* α-AlF3(01-12) at its sixfold site, reaction Al* + 3 F* + 3 SiI4(g) → Al vacancy + AlI3(g) + 3 SiFI3(g) at a top Al atom (originally bonded to 6 F), 1.92 nm² cell: r²SCAN+rVV10 (remark: this method missed its lab check on which materials etch) overall energy of reaction per atom etched 5.00 eV
* bulk solid ZrF4 in C2/c, etch reaction ZrF4(s) + 2 CH3CN(g) → ZrF4(CH3CN)2(g): HSE06-D3(BJ)//r²SCAN+rVV10 (remark: only r2SCAN+rVV10 has a lab check's verdict) overall energy of reaction per atom etched 1.10 eV
* fluorinated monoclinic ZrO2(-111), with 18.0 F per nm², reaction Zr* + 4 F* + Ga(NMe2)3(g) → Zr vacancy + ZrF3(NMe2)(g) + GaF(NMe2)2(g) at a top Zr atom (originally bonded to 6 F; already out on the surface, 6.4 Å from its lattice site), in a rebuilt form of the surface, 1.33 nm² cell: RPBE//r²SCAN+rVV10 (remark: r2SCAN+rVV10 missed its lab check on which materials etch; the surface has many rebuilt forms, and lower ones may exist; the surface is metastable, as it has a lower form) overall energy of reaction per atom etched 1.19 eV
* bulk solid ScF3 in Pm-3m, etch reaction ScF3(s) + 2 Hdmae(g) → ScF(dmae)2(g) + 2 HF(g) (dmae = 2-dimethylaminoethoxide): rev-vdW-DF2//r²SCAN+rVV10 (remark: only r2SCAN+rVV10 has a lab check's verdict) overall energy of reaction per atom etched 2.77 eV
* GaF3(01-12) + 1 GaF3 unit, reaction Ga* + 3 F* + 2 CH3OH(g) → GaF(OCH3)2(g) + 2 HF(g) at the added Ga atom (originally bonded to 6 F), surface unit cell of 2.01 nm²: r²SCAN+rVV10 (remark: this method missed its lab check on which materials etch) overall energy of reaction per atom etched 3.47 eV